* gas-phase reaction TiCl3(SH) → TiCl3 + SH: a collision-limit estimate on PBE0-D3(BJ) (remark: not checked against measurements) log10 k∞ (s⁻¹), upper bound, 200 °C -12.1, log10 k∞ (s⁻¹), upper bound, 300 °C -7.0, log10 k∞ (s⁻¹), upper bound, 400 °C -3.5
* gas-phase reaction SnMe3(tBu) → SnMe3 + tBu: a collision-limit estimate on ωB97M(2)//PBE0-D3(BJ) (remark: not checked against measurements) log10 k∞ (s⁻¹), upper bound, 200 °C -8.6, log10 k∞ (s⁻¹), upper bound, 300 °C -3.6, log10 k∞ (s⁻¹), upper bound, 400 °C 0.0
* the gas-phase reaction CrO2 → CrO + O: a collision-limit estimate on ωB97M-V//PBE0-D3(BJ) (remark: not checked against measurements; unsure, as CCSD(T) disagrees) log10 k∞ (s⁻¹), upper bound, 200 °C -37.4, log10 k∞ (s⁻¹), upper bound, 300 °C -27.9, log10 k∞ (s⁻¹), upper bound, 400 °C -21.3
* gas-phase reaction V(NtBu)Me3 → V(NtBu)Me2 + Me: a collision-limit estimate on ωB97M(2)//PBE0-D3(BJ) (remark: not checked against measurements) log10 k∞ (s⁻¹), upper bound, 200 °C -11.5, log10 k∞ (s⁻¹), upper bound, 300 °C -6.3, log10 k∞ (s⁻¹), upper bound, 400 °C -2.6